First-principles data

HSE06@PBE run on (100) monoclinic InGaO₃ surface, d_slab = 19.0 Å (remark: doubtful: differences from other cells or methods may come from unequal k-meshes, smearings or other settings) finished: computed smallest direct gap = 3.360 eV [experiment: bulk InGaO3 (β-Ga2O3 type, C2/m): band gap 3.3 eV (approximate)]
PBE run on Al1 N1, (110) thin film, with a thickness of about 11 Å finished: computed smallest direct gap = 2.743 eV
PBE0@PBE run on In2AlSb3 (P3m1) finished: computed smallest direct gap = 1.604 eV
rVV10 run on GeSb2Se2Te2 (R3m), sheet, 1 layer finished: computed smallest direct gap = 0.830 eV
PBE run on Al2 O3, (0001) thin film, with a thickness of about 11 Å finished: computed smallest direct gap = 4.851 eV
PBEsol run on (100) tetragonal Lu2 N4 O3 Si3 surface (P4̄2₁m, #113), d_slab = 11.4 Å finished: computed smallest direct gap = 1.409 eV
PBEsol run on (112̄0) trigonal Pb1 S1 Se1 Sn1 surface (P3m1, #156), d_slab = 4.1 Å finished: computed smallest direct gap = 1.615 eV
GLLB-SC run on trigonal Ca1 F6 Sr2 (P3̄m1, #164) finished: computed smallest direct gap = 13.19 eV
PBE run on rhombohedral ordered Ga₀.₆Al₀.₄Sb (R3m, #160) (remark: doubtful: the gap is so narrow that the bands may be crossed or inverted) finished: computed smallest direct gap = 0.091 eV [experiment: Ga0.6Al0.4Sb (alloy, F-43m): band gap 1.16 eV (300 K, cast ingot, p-type 8.6e17 to 2.8e18 cm-3, optical)]
PBE run on (001) monoclinic ordered Hf₀.₅Zr₀.₅O₂ surface (P2₁/c, #14), d_slab = 5.4 Å finished: computed smallest direct gap = 3.585 eV
PBE run on (101) tetragonal ordered Mg₂Si₀.₅Ge₀.₅ surface (P4/mmm, #123), d_slab = 3.6 Å finished: computed smallest direct gap = 0.664 eV
HSE06 run on (110) B2 RbBr surface, d_slab = 11.5 Å finished: computed smallest direct gap = 4.729 eV [experiment: bulk RbBr (rock salt, Fm-3m): band gap 7.2 eV (mostly low-temperature values)]
PBE run on CsTlClI (P4mm), (110) surface, 14.1 Å film finished: computed smallest direct gap = 3.047 eV
vdW-DF-cx run on sinoite (Si₂N₂O) finished: computed smallest direct gap = 4.908 eV
PBE run on InGaAl2P4 (Cm), (010) surface, 7.9 Å film finished: computed smallest direct gap = 1.658 eV
PBEsol run on (112̄0) trigonal ordered In₀.₅Al₀.₅As₀.₅Sb₀.₅ surface (P3m1, #156), d_slab = 6.5 Å finished: computed smallest direct gap = 1.024 eV